Q: What does DFT (r2SCAN) give for Nb₃C₂ in #70?
A: The formation energy is -0.63 eV/atom.

Q: What does DFT (r2SCAN) give for Nb₃MoIr₄ in #47?
A: The formation energy is -0.54 eV/atom.

Q: What does DFT (r2SCAN) give for Sr2ZnRhO5 in Cmc21?
A: The formation energy is -2.03 eV/atom.

Task: estimate the DFT (r2SCAN) result for ZrW₂Mn₉ in #166.
Answer: formation energy 0.12 eV/atom

Q: What does DFT (r2SCAN) give for BaMg₂ZnSi in #107?
A: The formation energy is -0.30 eV/atom.

Task: estimate the r2SCAN+rVV10 result for Ba₆As₂O in #14.
Answer: formation energy -1.33 eV/atom

Q: What does DFT (r2SCAN) give for NaAlUO5 in C2/c?
A: The formation energy is -3.04 eV/atom.

Task: estimate the r2SCAN+rVV10 result for Tl3ScPa2Te6 in C2/m.
Answer: formation energy -0.84 eV/atom

Q: What does DFT (r2SCAN) give for SrHg(SeO₃)₂ in #148?
A: The formation energy is -1.30 eV/atom.

Q: What does DFT (r2SCAN) give for ScMgPt₄Si₂ in #38?
A: The formation energy is -1.00 eV/atom.

Q: What does DFT (r2SCAN) give for HfMnCo₄ in #216?
A: The formation energy is -0.26 eV/atom.

Q: What does DFT (r2SCAN) give for Sc₄SbSe₂S in #10?
A: The formation energy is -1.67 eV/atom.

Task: estimate the DFT (r2SCAN) result for PdZnIn₄ in #123.
Answer: formation energy -0.26 eV/atom

Q: What does DFT (r2SCAN) give for Pd5Zn in C2/m?
A: The formation energy is -0.23 eV/atom.

Task: estimate the r2SCAN+rVV10 result for Rb₂BaSnTe₄ in #121.
Answer: formation energy -1.15 eV/atom

Q: What does DFT (r2SCAN) give for Mg₃Ag₂Sn in #123?
A: The formation energy is -0.15 eV/atom.

Q: What does DFT (r2SCAN) give for La4Si3 in I-43d?
A: The formation energy is -0.76 eV/atom.

Task: estimate the DFT (r2SCAN) result for V₆Mn₂Al in #12.
Answer: formation energy -0.14 eV/atom

Q: What does DFT (r2SCAN) give for RbMnOsO₆ in #149?
A: The formation energy is -1.54 eV/atom.

Q: What does DFT (r2SCAN) give for SrPd5Au7 in Imm2?
A: The formation energy is -0.27 eV/atom.

Q: What does DFT (r2SCAN) give for LaCo2Cu in Pmmn?
A: The formation energy is 0.03 eV/atom.

Task: estimate the r2SCAN+rVV10 result for K₂AgPSe₄ in #70.
Answer: formation energy -0.73 eV/atom

Task: estimate the DFT (r2SCAN) result for Sm₂Pt₃Ge₅ in #72.
Answer: formation energy -0.87 eV/atom

Task: estimate the DFT (r2SCAN) result for Cu₃Ag in #12.
Answer: formation energy 0.08 eV/atom

Q: What does DFT (r2SCAN) give for MgPd₃Au₄ in #21?
A: The formation energy is -0.31 eV/atom.

Task: estimate the DFT (r2SCAN) result for Y₂TiMnSi₂ in #115.
Answer: formation energy -0.71 eV/atom

Q: What does DFT (r2SCAN) give for Fe5PdPt6 in Cmmm?
A: The formation energy is -0.32 eV/atom.

Task: estimate the DFT (r2SCAN) result for Mg₂Ag₆Zn in #136.
Answer: formation energy -0.12 eV/atom

Q: What does r2SCAN+rVV10 give for ThSn₂F₈ in #12?
A: The formation energy is -3.32 eV/atom.

Task: estimate the DFT (r2SCAN) result for Cs₄PbMg₃F₁₂ in #166.
Answer: formation energy -3.32 eV/atom

Q: What does DFT (r2SCAN) give for La₇Fe₂Zn in #127?
A: The formation energy is 0.06 eV/atom.

Task: estimate the DFT (r2SCAN) result for Y₃AlN₂ in #194.
Answer: formation energy -1.36 eV/atom